{"compound": "(310)-oriented Mo₂OF₄ surface", "space_group": "No. 9", "method": "r2SCAN+U", "remark": "may be polar", "E_surf [J/m2]": 0.98}
{"compound": "(001)-oriented CoNi₆Ga surface", "space_group": "No. 123", "method": "DFT (r2SCAN)", "E_surf [J/m2]": 2.15}
{"compound": "(100)-oriented Cs₈Pb₃Sn₂S₄ surface", "space_group": "No. 1", "method": "r2SCAN+rVV10", "remark": "may be polar", "E_surf [J/m2]": 0.30}
{"compound": "(112)-oriented Mn₂FeRu surface", "space_group": "No. 139", "method": "DFT (r2SCAN)", "E_surf [J/m2]": 2.08}
{"compound": "(112̄0)-oriented strontium zirconate surface", "space_group": "No. 167", "method": "DFT (r2SCAN)", "E_surf [J/m2]": 1.29}
{"compound": "(011)-oriented TaMn₆Pd surface", "space_group": "No. 38", "method": "DFT (r2SCAN)", "E_surf [J/m2]": 1.94}
{"compound": "MnRhGe", "space_group": "P63/mmc", "system": "(0001) surface", "method": "DFT (r2SCAN)", "E_surf [J/m2]": 1.13}
{"compound": "(100)-oriented AgSnF₅·H₂O surface", "space_group": "No. 7", "method": "DFT (r2SCAN)", "E_surf [J/m2]": 0.15}
{"compound": "(0001)-oriented Zr₃O surface", "space_group": "No. 193", "method": "DFT (r2SCAN)", "E_surf [J/m2]": 1.80}
{"compound": "(130)-oriented K₆OSe₂ surface", "space_group": "No. 64", "method": "DFT (r2SCAN)", "E_surf [J/m2]": 0.26}
{"compound": "(101̄)-oriented CuHgO₂ surface", "space_group": "No. 14", "method": "DFT (r2SCAN)", "E_surf [J/m2]": 0.64}
{"compound": "(100)-oriented Fe₄Rh₃Pd surface", "space_group": "No. 123", "method": "DFT (r2SCAN)", "E_surf [J/m2]": 2.15}